DFT results

Formula; Symmetry; Functional; Shear modulus [GPa]; Young's modulus [GPa]
Zn2TeS; #8; r2SCAN meta-GGA; 30; 77
Cs4V2O7; C2/m; r2SCAN+U; 15; 39
Na2SnAs2S6; #147; r2SCAN+rVV10; 19; 50
Na2Sb4O7; C2/c; r2SCAN meta-GGA; 14; 35